Simulation summary

crystal & symmetry & case & method & result \\
\hline
Ba4TiRu3O12 & R-3m & at 5 GPa & r2SCAN & change in volume -3.301 % \\
HfSnS$_3$Se & Pm & - & rev-vdW-DF2 & lowest optical phonon at the zone centre (negative if imaginary) 45.80 cm⁻¹ \\
Cd$_5$HgS$_3$TeSe$_2$ & Cm & under biaxial strain of -1.6% in the (001) plane & r2SCAN & volume 27.9 Å³/atom \\
BaSr2CdTe4 & P2/m & - & HSE06 & theoretical band gap 1.46 eV \\
Ru$_3$Co$_2$Al$_5$ & R-3m & under an applied pressure of 3 GPa & PBEsol & theoretical band gap 0.00 eV \\
ScTiMn2 & P4/mmm & - & PET-OMat-S (machine-learned potential) & shear modulus (Hill average) 48.68 GPa; Young's modulus (Hill average) 126.2 GPa; elastic constant C11 164.2 GPa; elastic constant C12 60.82 GPa; elastic constant C13 77.87 GPa; elastic constant C33 167.9 GPa \\
MnCu2TeO6 & R3 & -0.75% biaxial strain in the (0001) plane & MACE-MPA-0 (machine-learned potential) & energy relative to the unstrained cell 0.999 meV/atom; mean in-plane stress, positive in tension -1.841 GPa \\
Mn6FeInO2 & Fm-3m & - & r2SCAN & density 6.417 g/cm³; mean distance to the nearest neighbour 2.219 Å; lattice constant a 8.198 Å; mean distance from the In site to its 12 nearest neighbours 2.899 Å \\